Task: estimate the HSE result for orthorhombic Au2CsI3 [#63].
Answer: calculated band-gap energy 2.56 eV

Task: estimate the r2SCAN+rVV10 result for trigonal I12Sn5 [#149].
Answer: ΔE_f -0.47 eV atom⁻¹

Q: What does r2SCAN+rVV10 give for tetragonal CrNaTe [#129]?
A: The ρ_calc is 4.66 g/cm3, the E_compound − E_competing phases is 139 meV per atom and the cohesive energy is 3.03 eV atom⁻¹.

Task: estimate the r²SCAN result for hexagonal MnPRh [#189].
Answer: spin polarization ratio at the Fermi energy (absolute value) 44 %